DFT results

formula	space group	functional	remark	formation energy [eV/atom]	experimental value
cesium rubidium telluride (Cs5Rb3Te4)	Pm, #6	r²SCAN+D3(BJ)	doubtful: it includes the strain energy of another functional's geometry	-1.24	-
barium lanthanum palladium phosphide (BaLaPd2P2)	P-3m1, #164	vdW-DF3-opt2	-	-1.18	-
Sc2Fe3Ir	R-3m	mBEEF	doubtful: it includes the strain energy of another functional's geometry	-0.48	-
cadmium mercury zinc sulfide (Cd2HgZn3S6)	P3m1, #156	r²SCAN+SOC	-	-0.78	-
CLi2N2	I4/mmm, #139	DFT-LDA	-	-0.85	-
gallium aluminum nitride (GaAl4N5)	Immm, #71	PET-OMat-S (machine-learned potential)	-	-1.02	-
Ba-Pt-Ga compound BaPtGa3	I4mm, #107	DFT-LDA	-	-0.67	-
vanadium molybdenum oxide (V2MoO8)	Cm, #8	hybrid DFT (HSE06)	doubtful: it relaxed to a cell whose proportions differ from the given one's by over 8%	-2.17	-
MgO5Si2	Cmcm, #63	SevenNet-l3i5 (machine-learned potential)	-	-2.56	-
Ca2AgAu3In2	P-4m2	DFT (PBEsol)	-	-0.53	-
yttrium telluride (Y5Te)	P4/mmm, #123	PET-OMat-S (machine-learned potential)	-	-0.37	-
PtS2Se2Ti	Cm, #8	PET-MAD-S 1.6+D3(BJ) (machine-learned potential)	-	-0.91	-
AgAsCu2Se4	I-42m, #121	PET-MAD-S 1.6 (machine-learned potential)	-	-0.17	-
PSTi	Immm, #71	WC	doubtful: it includes the strain energy of another functional's geometry	-1.18	-
GeIn2O7Si	Imma, #74	WC	doubtful: it includes the strain energy of another functional's geometry	-1.97	-
Ca-Cu-Ag compound Ca8Cu3Ag	P422, #89	PET-MAD-S 1.6 (machine-learned potential)	-	-0.05	-
YNiHgGe2	I-4m2	optB86b-vdW	-	-0.32	-
Be4SeTe3	P-4m2, #115	DFT (r2SCAN)	-	-0.56	-
Ta-Co-Al compound TaCo2Al	Fm-3m, #225	MACE-MPA-0 (machine-learned potential)	-	-0.47	-
PbTiAlSnO6	Pm	DFT (r2SCAN)	-	-2.31	-
CsNO3	R3m	MACE-MPA-0 (machine-learned potential)	-	-1.19	CsNO3 (P31): formation enthalpy = -506 kJ/mol, or -1.049 eV/atom (298 K)
Zr-Ir-Au-Al compound ZrIrAuAl	F-43m, #216	hybrid DFT (HSE06)	-	-0.70	-
Ta-Ir compound TaIr	I41/amd, #141	DFT-LDA	-	-0.50	-
Mo-Ir-Ni compound Mo2IrNi	Pmm2, #25	hybrid DFT (HSE06)	-	-0.11	-
CGe3Pb4	P-4m2, #115	DFT (r2SCAN)	-	0.62	-
barium calcium aluminum arsenide (Ba2CaAl2As4)	C2/m, #12	DFT (r2SCAN)	-	-1.17	-
Ti-Au-Zn-Ga compound TiAuZnGa	Pmmm, #47	DFT (r2SCAN)	-	-0.38	-
Rh-Pt-Sn compound Rh2PtSn	P4/mmm, #123	hybrid DFT (HSE06)	-	-0.49	-
CSnV2	R-3m, #166	SG4	-	-0.44	-
BrCaCl2SbSr2	P4/mmm, #123	DFT (r2SCAN)	-	-2.16	-
potassium thallium indium bromide (K2TlInBr4)	P2/m, #10	DFT-LDA	doubtful: it includes the strain energy of another functional's geometry	-1.39	-
Hf-Pd-Ni-Ga compound HfPdNiGa	F-43m, #216	hybrid DFT (HSE06)	doubtful: it includes the strain energy of another functional's geometry	-0.70	-